Calculations on a surface Co atom (bonded to 9 Co, and to Cl and Mo of the adsorbate; 0.1 Å above the adsorbate-free surface's top heavy atom) beside reacted MoO2Cl2 (split into ClMoO2 (on Co) and Cl (on Co)) on clean (0001) surface of cobalt (coverage 1.19 per nm²) with r2SCAN+rVV10 (remark: other products may be lower) yield a d_min(Co–Co) of 2.44 Å, a max. Co-Co bond distance of 2.50 Å, a surface–adsorbate Co–Cl bond length of 2.50 Å and a surface–adsorbate Co–Mo bond length of 3.05 Å.